[r2SCAN meta-GGA] alpha-tellurium(IV) oxide (space group P41212), Cr interstitial defect (Cr_i) (remark: this charge state isn't settled): distance from the Cr atom to its nearest neighbour, O (charge +4) = 1.71 Å, distance from the Cr atom to its nearest neighbour, O (charge +3) = 1.89 Å, distance from the Cr atom to its nearest neighbour, O (charge +2) = 1.94 Å, distance from the Cr atom to its nearest neighbour, O (charge -1) = 1.88 Å, distance from the Cr atom to its nearest neighbour, O (charge -2) = 1.91 Å
[DD-RSH-CAM] MgZnO2 (space group Pmc21), Cr replacing Zn (Cr_Zn), an ordered alloy: distance from the Cr atom to its nearest neighbour, O (charge +2) = 1.77 Å, displacement of the Cr atom from the lattice site (charge +2) = 0.01 Å, distance from the Cr atom to its nearest neighbour, O (charge +1) = 1.89 Å, displacement of the Cr atom from the lattice site (charge +1) = 0.07 Å, distance from the Cr atom to its nearest neighbour, O (charge 0) = 2.01 Å, displacement of the Cr atom from the lattice site (charge 0) = 0.10 Å
[DD-RSH-CAM] tetragonal hafnium dioxide, Cr interstitial defect (Cr_i) (remark: this charge state isn't settled): distance from the Cr atom to its nearest neighbour, O (charge -2) = 2.03 Å
[HSE06 hybrid DFT] rhombohedral yttrium oxide fluoride, Cr replacing Y (Cr_Y): distance from the Cr atom to its nearest neighbour, O (charge -3) = 2.03 Å, displacement of the Cr atom from the lattice site (charge -3) = 0.78 Å